compound, space group, case, theory, result
orthorhombic perovskite potassium niobate, -, "Hf incorporated on the K sublattice, 16.7% Hf", vdW-DF-cx, computed widest gap near the Fermi level 2.241 eV; computed gap between filled and empty levels 0.000 eV
LaEu2Al6Ge6, P-31m, -, DFT (PBEsol), magnetic moment 0.93 μB/atom